Within LDA, Se2 Zr1 (space group P$\bar{3}$m1) is found to have a lowest optical phonon at the zone centre (negative if imaginary) of 116.7 cm⁻¹.
Fe1 O4 Ti1 (space group C222) (uniaxial [110] strain of -0.75%) was studied in PBEsol, where its lattice constant a equals 5.231 Å, its lattice constant b equals 9.530 Å, its lattice constant c equals 5.178 Å, its density equals 4.315 g/cm³, its mean distance to the nearest neighbour equals 1.885 Å and its shortest distance from Ti to its first shell of neighbours equals 1.907 Å.
Within PBEsol, Mo1 O6 W1 (space group P4cc) (uniaxial [001] strain of -0.75%) (remark: doubtful) is found to have a mean electron effective mass of 0.24 electron masses.
Hf2 S1 Se1 Te2 (space group P3m1) (ordered P3m1 structure with 40% unlike-atom pairs) was studied in PBE+D3(BJ), where its lattice constant a equals 3.762 Å, its lattice constant c equals 12.63 Å, its density equals 7.758 g/cm³ and its mean distance to the nearest neighbour equals 2.689 Å.